Simulation summary

[HISS + transition-state theory with a kT/h prefactor] an O vacancy near the interface of amorphous Al2O3 on amorphous InGaZnO4, 0.4 Å into the amorphous Al2O3 from interface 2, total charge 0, reaction: the O vacancy + H2 → 2 H on its cations (remark: one path at one site in one model; the H2 is bound to the site; not checked against measurements): log10(k_reverse [s⁻¹]) at 125 °C, incl. ZPE = -0.2, log10(k_reverse [s⁻¹]) at 400 °C, incl. ZPE = 5.4
[RPBE + transition-state theory with a kT/h prefactor] undercoordinated Si atom with three C neighbours near the interface of 4H-SiC/SiO₂ on the polar faces of the 4H-SiC, 0.8 Å into the 4H-SiC from interface 1, the Si face, (0001), of 4H-SiC against SiO2, total charge 0, reaction: Si• + NH3 → Si-NH2 + H (remark: one path at one site in one model; an end point may not be fully relaxed; more than one step, with one saddle converged; not checked against measurements): log10(k_reverse [s⁻¹]) at 125 °C, incl. ZPE = 9.2, log10(k_reverse [s⁻¹]) at 400 °C, incl. ZPE = 10.9
[HSE06 + transition-state theory with a kT/h prefactor] an N vacancy near the interface of Si2N2O on Si(001), 4.3 Å into the amorphous Si2N2O from interface 1, total charge +1, reaction: among the atoms of the N vacancy + H2, a step that breaks Si-Si and H-H and forms N-Si, Si-H, Si-H and Si-H (remark: one path at one site in one model; a more direct path may be much lower; the H2 is bound to the site; not checked against measurements): log10(k_reverse [s⁻¹]) at 125 °C, incl. ZPE = 0.4, log10(k_reverse [s⁻¹]) at 400 °C, incl. ZPE = 5.8
[HSE06 + transition-state theory with a kT/h prefactor] oxygen vacancy (V_O) close to the interface between amorphous SiO₂ and amorphous InGaZnO₄ (model 2), 5.4 Å into the amorphous SiO2 from interface 1, total charge +1, reaction: Si-H-Si → Si-Si + H on a nearby anion (remark: one path at one site in one model; the products have a lower arrangement; not checked against measurements): log10(k_reverse [s⁻¹]) at 125 °C, incl. ZPE = -7.5, log10(k_reverse [s⁻¹]) at 400 °C, incl. ZPE = 1.0
[r2SCAN + transition-state theory with a kT/h prefactor] oxygen atom at a regular site near the amorphous HfO₂/amorphous InGaZn₄O₇ interface, 2.0 Å into the amorphous InGaZn4O7 from interface 2, total charge +1, reaction: O-H → H on another O, sought towards the channel's middle (remark: one path at one site in one model; not checked against measurements): log10(k_reverse [s⁻¹]) at 125 °C, incl. ZPE = -0.4, log10(k_reverse [s⁻¹]) at 400 °C, incl. ZPE = 5.3
[HSE06 + transition-state theory with a kT/h prefactor] SiO₂ on (001) silicon, Si dangling bond (backed by three Si, a model of the Pb1 centre) near the interface, 0.6 Å into the Si from interface 2, total charge +1, reaction: Si-H → bare Si + H in a nearby bond (remark: one path at one site in one model; this method missed its lab check): log10(k_reverse [s⁻¹]) at 125 °C, incl. ZPE = 5.1, log10(k_reverse [s⁻¹]) at 400 °C, incl. ZPE = 8.5
[HSE06 + transition-state theory with a kT/h prefactor] O vacancy near the interface in HfO₂/SiO₂/Si(001), 0.3 Å into the Si from interface 1, the upper (001) face of Si against SiO2, total charge +1, reaction: Si-H-Si → Si-Si + H on a nearby anion (remark: one path at one site in one model; the products have a lower arrangement; not checked against measurements): log10(k_reverse [s⁻¹]) at 125 °C, incl. ZPE = -3.4, log10(k_reverse [s⁻¹]) at 400 °C, incl. ZPE = 3.5
[r2SCAN + transition-state theory with a kT/h prefactor] oxygen atom at a regular site near the amorphous Al₂O₃/amorphous InGaZn₄O₇ interface, 2.1 Å into the amorphous Al2O3 from interface 2, total charge +1, reaction: O-H → H on another O, sought towards the channel's middle (remark: one path at one site in one model; the products have a lower arrangement; not checked against measurements): log10(k_reverse [s⁻¹]) at 125 °C, incl. ZPE = 5.2, log10(k_reverse [s⁻¹]) at 400 °C, incl. ZPE = 8.6
[r2SCAN + transition-state theory with a kT/h prefactor] Ge•(Si₂Ge) dangling bond near the relaxed Si₀.₅Ge₀.₅(001)/SiO₂ boundary, 0.9 Å into the Si0.5Ge0.5 from interface 1, total charge 0, reaction: Ge• + H2O → Ge-OH + H (remark: one path at one site in one model; the released atom ends up bonded, not free; the products have a lower arrangement; not checked against measurements): log10(k_reverse [s⁻¹]) at 125 °C, incl. ZPE = 8.4, log10(k_reverse [s⁻¹]) at 400 °C, incl. ZPE = 10.5
[r2SCAN + transition-state theory with a kT/h prefactor] As dangling bond, one As, one Ga and one In backbond, near the Al₂O₃/In₀.₅Ga₀.₅As(001) interface with As-terminated In₀.₅Ga₀.₅As, 1.3 Å into the In0.5Ga0.5As from interface 1, the upper As-terminated (001) face of In0.5Ga0.5As against Al2O3, total charge 0, reaction: As-H + HF → As-F + H2 (remark: one path at one site in one model; an end point may not be fully relaxed; more than one step, with one saddle converged; not checked against measurements): log10(k_reverse [s⁻¹]) at 125 °C, incl. ZPE = -0.7, log10(k_reverse [s⁻¹]) at 400 °C, incl. ZPE = 5.1
[RPBE + transition-state theory with a kT/h prefactor] •N≡Si2Ga center near the Si₃N₄ interface with polar GaN surfaces, 1.1 Å into the amorphous Si3N4 from interface 1, the Ga face, (0001), of GaN against Si3N4, total charge 0, reaction: N• + H2 → N-H + H (remark: one path at one site in one model; the released atom ends up bonded, not free; the products have a lower arrangement; not checked against measurements): log10(k_reverse [s⁻¹]) at 125 °C, incl. ZPE = -0.2, log10(k_reverse [s⁻¹]) at 400 °C, incl. ZPE = 5.4
[LC-ωPBE + transition-state theory with a kT/h prefactor] N dangling bond (backed by two Si) near the interface of nitrided SiO2 on Si0.75Ge0.25(110) strained to Si, 0.3 Å into the amorphous SiO2 from interface 2, total charge 0, reaction: N• + H2 → N-H + H (remark: one path at one site in one model; the released atom ends up bonded, not free; not checked against measurements): log10(k_reverse [s⁻¹]) at 125 °C, incl. ZPE = -5.6, log10(k_reverse [s⁻¹]) at 400 °C, incl. ZPE = 2.2
[r2SCAN+rVV10 + transition-state theory with a kT/h prefactor] near-interface Si dangling-bond defect (two Ge neighbors, one O neighbor) in HfO₂/SiO₂/strained Si₀.₇₅Ge₀.₂₅(001) (lattice-matched in plane to Si), 0.4 Å into the Si0.75Ge0.25 from interface 4, the lower (001) face of Si0.75Ge0.25 against SiO2, total charge 0, reaction: among the atoms of Si-Cl + H2O, a step that breaks Si-Cl and forms Si-O, Hf-Cl and Cl-H (remark: one path at one site in one model; a more direct path may be much lower; not checked against measurements): log10(k_reverse [s⁻¹]) at 125 °C, incl. ZPE = -5.3, log10(k_reverse [s⁻¹]) at 400 °C, incl. ZPE = 2.4
[HISS + transition-state theory with a kT/h prefactor] a regular Ga-O bond near the interface of amorphous HfO2 on amorphous InGa3Zn2O8, 1.6 Å into the amorphous InGa3Zn2O8 from interface 2, total charge 0, reaction: among the atoms of Ga-O + H2, a step that breaks Ga-O, In-O, In-O, Hf-O, Hf-H and H-H and forms In-H, O-Hf and O-H (remark: one path at one site in one model; a more direct path may be much lower; the products have a lower arrangement; not checked against measurements): log10(k_reverse [s⁻¹]) at 125 °C, incl. ZPE = 10.4, log10(k_reverse [s⁻¹]) at 400 °C, incl. ZPE = 11.6
[HSE06 + transition-state theory with a kT/h prefactor] O vacancy near the monoclinic-HfO₂(001)/amorphous-SiO₂ interface, 6.0 Å into the amorphous SiO2 from interface 1, total charge 0, reaction: Si-Si + a free H atom → Si• + H-Si, or a bridge of H (remark: one path at one site in one model; not checked against measurements): log10(k_reverse [s⁻¹]) at 125 °C, incl. ZPE = 6.8, log10(k_reverse [s⁻¹]) at 400 °C, incl. ZPE = 9.5
[LC-ωPBE + transition-state theory with a kT/h prefactor] •N≡Si2Ga center near the Si₃N₄ interface with polar Al₀.₂₅Ga₀.₇₅N surfaces, 1.1 Å into the amorphous Si3N4 from interface 1, the metal face, (0001), of Al0.25Ga0.75N against Si3N4, total charge 0, reaction: N• + H2 → N-H + H (remark: one path at one site in one model; the released atom ends up bonded, not free; not checked against measurements): log10(k_reverse [s⁻¹]) at 125 °C, incl. ZPE = -13.0, log10(k_reverse [s⁻¹]) at 400 °C, incl. ZPE = -2.2